Compound & Symmetry & measured & Functional & Remark & Bulk modulus K [GPa] \\
\hline
CaCo$_{3}$B & Pm$\bar{3}$m & - & GGA-PBEsol & - & 155 \\
LaCuSn & P6$_{3}$mc & - & HSE & doubtful & 68 \\
Nb$_{4}$SiGe$_{3}$Se$_{4}$ & I$\bar{4}$2m & - & rVV10 & - & 59 \\
MgZnAl & P$\bar{6}$2m & - & HSE & - & 61 \\
La$_{2}$Ag$_{3}$Cu & Cm & - & PET-OMat-S (machine-learned potential) & - & 58 \\
Ca2O2Br2Cl & Cm & - & GGA-PBEsol & - & 29 \\
CoPd7 & Fm-3m & - & r²SCAN & - & 182 \\
In5N3As2 & R3m & - & PET-OMat-S (machine-learned potential) & - & 73 \\
tetragonal BaWO$_{4}$ & - & bulk modulus = 57 GPa & r²SCAN & - & 63 \\
K$_{3}$AgCl$_{4}$ & Cmmm & - & GGA-PBEsol & - & 17 \\
LaScCo$_{4}$Ni$_{2}$C$_{2}$ & I4/mmm & - & PET-OMat-S (machine-learned potential) & - & 171 \\
HfNiCuIn & F$\bar{4}$3m & - & PET-OMat-S (machine-learned potential) & - & 133 \\
Na$_{2}$HgSiSeTe$_{3}$ & Cm & - & GGA-PBEsol & - & 23 \\
SrPbCdO$_{2}$Br$_{2}$ & Cm & - & SevenNet-l3i5 (machine-learned potential) & - & 33 \\
Ba$_{4}$Mg$_{4}$CuAg$_{3}$ & I4mm & - & PET-MAD-S 1.6 (machine-learned potential) & - & 26 \\
Al$_{4}$SeS$_{3}$H$_{4}$ & P1 & - & rVV10 & - & 19 \\
K$_{2}$YBiSe$_{3}$S & Pm & - & PET-OMat-S (machine-learned potential) & - & 35 \\
In$_{3}$BN$_{4}$ & P$\bar{4}$3m & - & GGA-PBEsol & - & 172 \\
ScInSnAl & Pmmm & - & HSE & - & 70 \\
Mg$_{2}$LaTaSe$_{6}$ & R$\bar{3}$ & - & GGA-PBEsol & - & 52 \\
BaLaPd$_{2}$P$_{2}$ & P$\bar{3}$m1 & - & GGA-PBEsol & - & 91 \\
PtPb$_{2}$ & Fm$\bar{3}$m & - & GGA-PBEsol & - & 84 \\
ZrAu$_{3}$ & P6$_{3}$/mmc & - & HSE & - & 147 \\
SrZn$_{3}$Ag$_{2}$ & P6/mmm & - & SevenNet-0 (machine-learned potential) & - & 54 \\